crystal; symmetry; case; theory; remark; result
wurtzite ZnO; P63mc; N on O's site next to S on O's site, charge -1, C1 symmetry; PBEsol at r2SCAN's lattice; -; average distance between the defect N atom and 4 neighboring Zn atoms 1.900 Å
free-standing monolayer 2H-WS₂ with Te replacing S next to a vacancy of S in the opposite S plane; -; -; HSE06; not checked against measurements; q = 0 formation energy w.r.t. solid Te and α-S 4.45 eV